First-principles data

amorphous tin-arsenic-tellurium (11 at.% Sn, 14 at.% As and 75 at.% Te) / r2SCAN with HSE06's shift (remark: a learned potential made the glass) / refractive index at 1550 nm 4.966
amorphous germanium-antimony-tellurium-selenium (25 at.% Ge, 45 at.% Sb, 16 at.% Te and 14 at.% Se) / r2SCAN with HSE06's shift (remark: a learned potential made the glass) / refractive index at 1550 nm 5.310
amorphous indium-germanium-selenium (14 at.% In, 49 at.% Ge and 37 at.% Se) / r2SCAN with HSE06's shift (remark: a learned potential made the glass) / refractive index at 1550 nm 4.076
amorphous arsenic-tellurium (26 at.% As and 74 at.% Te) / r2SCAN with HSE06's shift (remark: a learned potential made the glass) / refractive index at 1550 nm 4.635
a-SiSb<sub>3</sub>Se<sub>6</sub> / r2SCAN with HSE06's shift (remark: a learned potential made the glass) / refractive index at 1550 nm 2.923
amorphous germanium-tellurium-selenium (26 at.% Ge, 34 at.% Te and 40 at.% Se) / r2SCAN with HSE06's shift (remark: a learned potential made the glass) / refractive index at 1550 nm 3.155
amorphous germanium-tellurium-selenium (28 at.% Ge, 26 at.% Te and 46 at.% Se) / r2SCAN with HSE06's shift (remark: a learned potential made the glass) / refractive index at 1550 nm 2.971
amorphous silicon-arsenic-tellurium-selenium (8 at.% Si, 48 at.% As, 18 at.% Te and 26 at.% Se) / r2SCAN with HSE06's shift (remark: a learned potential made the glass) / refractive index at 1550 nm 3.276
amorphous As28Ge8Se59S5 / r2SCAN with HSE06's shift (remark: a learned potential made the glass) / refractive index at 1550 nm 2.666
amorphous germanium-arsenic-tellurium-selenium (34 at.% Ge, 30 at.% As, 22 at.% Te and 14 at.% Se) / r2SCAN with HSE06's shift (remark: a learned potential made the glass) / refractive index at 1550 nm 4.133
amorphous germanium-arsenic-selenium (14 at.% Ge, 17 at.% As and 69 at.% Se) / r2SCAN with HSE06's shift (remark: a learned potential made the glass) / refractive index at 1550 nm 2.580
amorphous Ge8In5Te69Se18 / r2SCAN with HSE06's shift (remark: a learned potential made the glass) / refractive index at 1550 nm 4.274